First-principles data

compound  case  functional  nearest-neighbour distance dNN of Ta (neighbour: S), charge +3 [Å]  off-center distance of the Ta dopant, charge state +3 [Å]
galena (lead monosulfide)  Ta incorporated on the Pb sublattice  DD-RSH-CAM  2.45  0.00